{"formula": "Sn2H2Cl4", "sg": "No. 14", "xc": "DFT-HSE06", "calculated minimum direct band gap [eV]": 4.362, "harmonic average of the effective mass of holes over crystal directions [m_0]": 1.863}
{"formula": "Mg2ZnAs2", "sg": "Ibam", "case": "+1.5% uniaxial strain along [001]", "xc": "DFT-PBEsol", "calculated band-gap energy [eV]": 0.0}
{"formula": "Ti2W10Al3Cu", "sg": "No. 42", "case": "(001) plane strained biaxially by +4.5%", "xc": "DFT-r2SCAN", "unit-cell edge length a [angstrom]": 10.43, "b lattice parameter [angstrom]": 10.44, "unit-cell edge length c [angstrom]": 9.571, "mass per unit volume [g/cm³]": 13.26, "average nearest-neighbor distance [angstrom]": 2.563, "minimum distance from Cu to its nearest neighbors [angstrom]": 2.712}
{"formula": "Mg6SnSiNF", "sg": "No. 216", "xc": "LDA+SOC", "E_form [eV atom⁻¹]": -0.8}
{"formula": "AgCrP2S6 (silver chromium thiophosphate)", "sg": "No. 13", "case": "-2.4% strain applied along the [001] axis", "xc": "DFT-HSE06", "remark": "not the ground state", "net magnetic moment μ [μB per atom]": 0.3}
{"formula": "HfCo3B2", "sg": "No. 191", "xc": "DFT-PBEsol", "density of electronic states g(E) within roughly 0.2 eV on either side of the Fermi level [states/eV per atom]": 0.477}
{"formula": "GaTaO4 (gallium tantalate)", "sg": "No. 71", "xc": "DFT-HSE06", "mean atomic volume [Å^3/atom]": 11}
{"formula": "TaW3Se8", "sg": "No. 187", "xc": "GFN1-xTB (tight binding)", "mean atomic volume [Å^3/atom]": 19}
{"formula": "CeRu2Sb2", "sg": "I4/mmm", "xc": "DFT-PBEsol", "mass per unit volume [g/cm³]": 9.342, "average nearest-neighbor distance [angstrom]": 2.719, "unit-cell edge length a [angstrom]": 4.359, "unit-cell edge length c [angstrom]": 10.96, "average distance from the Sb site to its 5 nearest neighbors [angstrom]": 2.607}
{"formula": "Y3NiZn2Al3", "sg": "P-62m", "case": "+1% uniaxial strain along [0001]", "xc": "DFT-r2SCAN", "unit-cell edge length a [angstrom]": 6.960, "unit-cell edge length c [angstrom]": 4.184, "mass per unit volume [g/cm³]": 5.081, "average nearest-neighbor distance [angstrom]": 2.717, "minimum distance from Zn to its nearest neighbors [angstrom]": 2.762, "d_max from Zn to its first coordination shell [angstrom]": 2.977}
{"formula": "CuAu-ordered CuInS2", "sg": "P-4m2", "case": "+1.6% biaxial strain in the (001) plane", "xc": "rMS-RPBEl", "remark": "doubtful: the gap is so narrow that the bands may be crossed or inverted", "calculated band-gap energy [eV]": 0.1, "measured": "unstrained CuInS2 (phase not stated): band gap = 1.45 eV (photocathode material)"}
{"formula": "CaIrCoSi2", "sg": "F222", "case": "I-4m2 order", "xc": "DFT-r2SCAN", "density of electronic states g(E) within roughly 0.4 eV on either side of the Fermi level [states/eV per atom]": 0.349}
{"formula": "Mg2AgAlTe4", "sg": "No. 121", "xc": "DFT (LDA)", "remark": "doubtful: it includes the strain energy of another functional's geometry", "E_form [eV atom⁻¹]": -0.5}
{"formula": "Mg2SnTe4", "sg": "I-42m", "xc": "rVV10", "mean atomic volume [Å^3/atom]": 36}
{"formula": "LiAlSe2 (lithium aluminum selenide)", "sg": "No. 160", "xc": "SevenNet-0 (machine-learned potential)", "E_form [eV atom⁻¹]": -1.0}
{"formula": "Mg3Hg4Se2Te5", "sg": "No. 160", "case": "keeping the Cd3Hg4Se2Te5 lattice", "xc": "DFT-HSE06", "calculated band-gap energy [eV]": 0.5}